Computed values

Crystal	Space group	Theory	Remark	Formation energy [eV/atom]
Ag2BeGeS4	I-42m, No. 121	DFT (r2SCAN)	-	-0.49
Pt$_5$Cu$_7$	Cmmm	DFT (r2SCAN)	-	-0.11
NbAg$_2$	P6/mmm	DFT (r2SCAN)	-	0.25
SrCuSi$_2$	Cmcm	DFT-PBEsol	-	-0.41
PdAu8	I4/mmm	DFT (r2SCAN)	-	-0.05
LiGeBiTe$_3$	P3m1	MACE-MPA-0 (machine-learned potential)	-	-0.40
Cd$_3$Pb$_5$O$_8$	Cm	hybrid DFT (HSE06)	-	-0.97
Zr$_2$MoGa$_2$	P4/mbm	PET-OMAD-S (machine-learned potential)	-	-0.48
Ag$_2$CuSiO$_4$	I$\bar{4}$	BEEF-vdW	doubtful: it includes the strain energy of another functional's geometry	-1.17
HfVAl$_2$N$_2$	Amm2	DFT (LDA)	doubtful: it includes the strain energy of another functional's geometry	-0.91
Sn$_2$PtSe$_6$	P$\bar{3}$m1	BEEF-vdW	-	-0.33
Au$_2$Ag$_2$Ga	P4/mbm	SevenNet-l3i5 (machine-learned potential)	-	-0.05
CBr$_2$Se$_4$	Pna2$_1$	r2SCAN+D3(BJ)	-	0.05
Ru$_5$Co$_3$	Im$\bar{3}$m	DFT (r2SCAN)	-	0.29
Cs$_2$HfF$_6$	Fm$\bar{3}$m	mBEEF	doubtful: it includes the strain energy of another functional's geometry	-3.70
PbCd$_3$S$_3$Se	R3m	PBEsol+D3(BJ)	doubtful: it includes the strain energy of another functional's geometry	-0.52